DFT results

| crystal | symmetry | functional | remark | energy of mixing from BaSn2O3 and SrSn2O3 in the Cmcm structure [meV/atom] |
|---|---|---|---|---|
| Sn₄SrBaO₆ | #38 | HSE06 | doubtful: the cell and its end members may not have kept one structure | -1.889 |